Computed values

Ag2 Ni2 O5 Ti1 (Pm)
functional: r²SCAN+U
calculated lowest direct bandgap: 1.05 eV